DFT results

Q: What does PBEsol (partly with r²SCAN force constants) + T-matrix and Boltzmann transport give for La on Zn's site in ZnInGaO4 (R3m) (ordered model, charge +1, no free-carrier scattering, 1e20 defects/cm³, averaged over directions) (remark: the same calculation in r2SCAN missed its lab check on dopants that give free carriers; the real, disordered material conducts heat much less well)?
A: The phonon thermal conductivity at room temperature with the defect's mass mismatch but unchanged force constants is 20.1 W m⁻¹ K⁻¹.

Task: estimate the LC-ωPBE-D3(BJ)/SMD//B3LYP-D4 with no outer waters result for the aqueous conversion of [Cd(NH2OH)(H2O)5]²⁺ (octahedral, singlet, ligand bound by 1 amine N, protonated at O on N) to [Cd(NH2OH)(H2O)6]²⁺ (pentagonal bipyramidal, singlet, ligand bound by 1 amine N, protonated at O on N) (balanced by liquid water; ligand, in any protonation state: hydroxylamine) (remark: not checked against measurements).
Answer: standard ΔG at 25 °C 17.7 kJ mol⁻¹

Task: estimate the DD-PBE0 result for one added water molecule (whole or as two hydroxyls) in amorphous In-Ga-Zn oxide (In:Ga:Zn = 1:1:2) (at a site beside a void where it rests at charge 0 as two hydroxyls, with O bonded to Zn at 1.94 Å, Zn at 2.00 Å, In at 2.35 Å, and O bonded to Zn at 2.05 Å, In at 2.21 Å) (remark: a learned potential made the glass; not checked against measurements, and a related check on crystals missed; one site in one model; includes a lasting rearrangement of the glass).
Answer: energy of two hydroxyls relative to the intact molecule -0.99 eV

Task: estimate the rev-vdW-DF2//r²SCAN+rVV10 result for the reaction SiH3(NSi2H6) → SiH2(NSi2H6)* + H* at a full inhibitor layer of aniline (bound by aniline → C6H6N* + ½ H2; 2.0 per nm²) on W(110) (clean surface) (slab cell with a surface area of 1.48 nm²) (remark: not checked against measurements; other bonds change too).
Answer: ΔE, separated reactants → adsorbed products -3.70 eV

Q: What does optB88-vdW//rev-vdW-DF2 give for the Mo adatom on O-precovered Mo(110) (8.0 O/nm²) (lateral cell area: 1.12 nm²) (remark: the same calculation in rev-vdW-DF2 missed its lab check on clean surfaces)?
A: The ΔE$_{f}$ (reference: Mo(s)) is 1.80 eV and the adsorption energy difference from the bare surface (positive if weaker) is 0.78 eV.

Task: estimate the PBEsol on HSE06 geometries result for the Ti vacancy in tetragonal SrTiO$_{3}$ (I4/mcm) (charge -3, spin 1/2, about C1 symmetry, nucleus: O with 2 Ti at 1.97 to 2.07 Å and 3 Sr at 2.70 to 2.80 Å, 2.33 Å from the atom with the most spin) (remark: this charge is never the stable one; some of the distortion may be the host's own).
Answer: ¹⁷O isotropic hyperfine coupling constant -32.8 MHz, uniaxial hyperfine constant b of the oxygen-17 nucleus (A∥ = a + 2b) -47.8 MHz, C$_{Q}$(¹⁷O) -4.65 MHz and local spin population from Voronoi analysis 0.312 electrons

Q: What does r²SCAN with HSE06 band edges give for As substituting for Si in Si$_{2}$ON$_{2}$ (Cmc2$_{1}$) (remark: a further charge may be stable; this method missed its lab check)?
A: The upper limit of the stable charge-state range is 1 e.

Task: estimate the r²SCAN + SOC result for D022 Al$_{3}$Ti (D0₂₂ phase) (remark: not checked against measurements).
Answer: ρ₀λ product along a (constant mean free path approximation) 13.9 ×10⁻¹⁶ Ω m², product of bulk resistivity and electron mean free path for current along c, with constant mean free path 15.1 ×10⁻¹⁶ Ω m² and orientation-averaged ρ₀λ figure of merit in the constant-mean-free-path approximation 14.3 ×10⁻¹⁶ Ω m²

Task: estimate the rev-vdW-DF2 result for SiF$_{4}$ adspecies on the Si termination of tetragonal WSi$_{2}$(112).
Answer: ΔZPE_ads 0.02 eV, net atoms-in-molecules (AIM) charge of the adsorbate -0.05 e, ΔΦ upon adsorption (1 adsorbate per 1.24 nm²) -0.02 eV and wavenumber of the stiffest harmonic adsorbate mode 983 cm⁻¹

Task: estimate the r²SCAN+rVV10//rev-vdW-DF2 result for the reaction N2H4* → 2 NH2* on Ru(0001) precovered with 1.9 (Cp) per nm² (1.59 nm² cell) (remark: the same calculation in rev-vdW-DF2 missed its lab check on clean surfaces' barriers; the clean surface's cell may differ in width).
Answer: transition-state destabilization relative to the clean surface, both energies referenced to the gas (positive = less stable) 0.47 eV

Task: estimate the transition-state theory on HSE06-D3(BJ)//r²SCAN+rVV10 result for the reaction N-H* + SiMe2(NMe2)2 → N-SiMe2(NMe2)* + HNMe2 (SiMe2(NMe2)2 = bis(dimethylamino)dimethylsilane) on AlN(0001) with 3/4 ML NH$_{2}$ and 1/4 ML NH$_{3}$ on the top-layer Al atoms (lateral cell area 1.00 nm², under 10 Pa of gas) (remark: r2SCAN+rVV10 missed its lab check on sticking probabilities; includes a surface proton's move; the polar slab has an unscreened field).
Answer: log10 of the site-normalised net rate (s⁻¹) at 150 °C, parallel reactions not considered -29.7, log10 of the site-normalised net rate (s⁻¹) at 250 °C, parallel reactions not considered -25.0, log10 of the site-normalised net rate (s⁻¹) at 350 °C, parallel reactions not considered -21.7 and log10 of the site-normalised net rate (s⁻¹) at 450 °C, parallel reactions not considered -19.3

Q: What does HSE06-D3(BJ) on r²SCAN+rVV10 geometries give for a bilayer of MoSSe (Se-Mo-S from the bottom) on MoSSe (S-Mo-Se from the bottom) in AbA AcA stacking (sites lettered from the bottom, anions in capitals) (remark: not checked against measurements; sensitive to the layer spacing, which this method didn't relax)?
A: The relative stacking energy (AbA BaB set to zero) is 126.11 meV per unit cell.

Q: What does r²SCAN-D4//ωB97X-D3(BJ) give for the gas-phase dissociative ionization e⁻ + CH2SH → HSCH⁺ + H + 2 e⁻ (parent molecule: sulfanylmethyl radical) (remark: not checked against measurements)?
A: The thermodynamic threshold (T = 0 K) is 12.38 eV.

Q: What does DFT-r2SCAN give for Fe substituting for Al in NiAl (Pm$\bar{3}$m)?
A: The Ω$_{rel}$ (supercell size: 216 sites) is -0.5 Å3, the shortest defect–Ni distance is 2.47 Å, the Bader charge on the Fe point-defect atom is 0.39 e and the local magnetic moment of the Fe defect atom, positive when parallel to the cell's total moment is 3.01 Bohr magnetons.

Q: What does ωB97M-V//ωB97X-D3(BJ) give for the gas-phase dissociation MoCpH2⁺ (rearranged) → MoCpH + H⁺ (remark: not checked against measurements; a ground state's spin is unsure)?
A: The fragmentation energy at 0 K is 9.62 eV.

Task: estimate the PBE0-D3(BJ) result for the gas-phase reaction Zn(iPr-amd)(C2H5) → ZnH(iPr-amd) + C2H4 (iPr-amd: N,N'-diisopropylacetamidinate) (remark: not checked against measurements).
Answer: ΔH_298K of reaction 112.8 kJ mol⁻¹ and entropy change of the reaction at 298 K and 1 bar 152 J/(mol K)

Q: What does ωB97M-V//ωB97X-D3(BJ) give for gaseous IrMe(CO)2 (name: dicarbonyl(methyl)iridium)?
A: The r.m.s. radius of the attached electron's orbital in the geometry-optimised anion is 1.9 Å.

Q: What does r²SCAN+rVV10 give for a single Co atom on unsupported pristine single-layer graphene at 4% equibiaxial tensile strain (adsorption geometry, 72-atom sheet under periodic boundary conditions)?
A: The work function of the atom-bearing side is 3.89 eV.

Task: estimate the a collision-limit estimate on r²SCAN-D4//PBE0-D3(BJ) result for the gas-phase reaction GeCl2(NH2)2 → GeCl2(NH2) + NH2 (remark: not checked against measurements).
Answer: common logarithm of an upper bound on the high-pressure-limit rate constant in s⁻¹ at 200 °C -17.4, common logarithm of an upper bound on the high-pressure-limit rate constant in s⁻¹ at 300 °C -11.2 and common logarithm of an upper bound on the high-pressure-limit rate constant in s⁻¹ at 400 °C -6.8

Q: What does ωB97X-D3(BJ) give for gaseous TeCl(NHMe)⁺ (doublet, cation of: chloro(methylamido)tellurium)?
A: The zero-point vibrational energy (ZPVE) is 1.494 eV and the highest harmonic frequency is 3585 cm⁻¹.

Q: What does harmonic transition-state theory on r²SCAN+rVV10//rev-vdW-DF2 give for the reaction Co(Cp)* → Co(cyclo[CCHCHCHCH])* + H* on Si-terminated CoSi2(111) precovered with 2.0 Co(Cp) per nm² (lateral cell area: 1.49 nm²) (remark: the same calculation in rev-vdW-DF2 missed its lab check on clean surfaces' barriers; only an estimate, as no saddle converged)?
A: The log₁₀ of the forward rate constant k$_{f}$ (s⁻¹) at 200 °C is -6.6, the log₁₀ of the forward rate constant k$_{f}$ (s⁻¹) at 300 °C is -3.2, the log₁₀ of the forward rate constant k$_{f}$ (s⁻¹) at 400 °C is -0.8 and the lg(k$_{rev}$/s⁻¹) at 300 °C, site-normalised, unit coverages is -0.9.

Task: estimate the r²SCAN on HSE06 geometries result for Mn on Si's site in 4H-SiC (P63mc) (4H polytype, charge -1, spin 2, on the quasi-cubic site of Si, about Cs symmetry, nucleus: Si with 4 C at 1.83 to 1.90 Å, 3.09 Å from the atom with the most spin, mean of 2 alike, the higher in isotropic coupling's size of 2 such) (remark: the isotropic part lacks core polarization).
Answer: ²⁹Si Fermi contact term -9.45 MHz and ²⁹Si dipolar hyperfine coupling T (A∥ = a$_{iso}$ + 2T) -0.62 MHz

Q: What does LAK on r²SCAN geometries give for an In atom (neighbours O at 2.06, 2.11, 2.14 and 2.17 Å; H at 1.88 Å; nearest metal In at 3.17 Å; 1.88 Å from the defect) at an O vacancy holding two H (charge +2; as one H on metal and a hydroxyl; the missing O was bonded to 4 In; nearest metals In at 2.1 Å, In at 2.5 Å, In at 2.8 Å, In at 2.9 Å and In at 3.5 Å) in amorphous In2O3 (remark: such values missed their lab check, which had only other elements; a learned potential made the glass)?
A: The ¹¹⁵In C_Q is 265 MHz and the quadrupolar asymmetry parameter η$_{Q}$ is 0.76.

Q: What does HSE06 on r²SCAN+rVV10 geometries give for monoclinic (P21/c) HfO2 with uncompensated vacancies on 6.25% of the O sites (stress-free, Hf32O60 cell) (remark: not checked against measurements)?
A: The calculated E$_{g}$ (counting any defect levels) is 1.58 eV.